* CrVO3 [P1]: r2SCAN+U shifted to the HSE06 gap refractive index n (λ → ∞) 2.35, ε_inf 5.53, n at 589 nm 2.56, zero-frequency electronic birefringence Δn(0) 0.056, Δn(589 nm) 0.214, direct absorption edge (α = 1 μm⁻¹) 2.16 eV
* Na3Bi2ScS6 [C2/m]: r2SCAN shifted to the HSE06 gap refractive index at 589 nm normal to the ab plane 2.69, a-axis refractive index at 589 nm 3.12, n_b(589 nm) 3.12
* VHfF₆ [C2/m, monoclinic]: hybrid DFT (HSE06) magnitude of the largest V magnetic moment within atomic spheres 2.29 μB
* Ba₆SbAs₂I₃ [C2/m, monoclinic]: r2SCAN+rVV10 avg. Bader charge (Ba) 1.35 e, avg. Bader charge (Sb) -1.84 e, avg. Bader charge (As) -1.88 e, avg. Bader charge (I) -0.83 e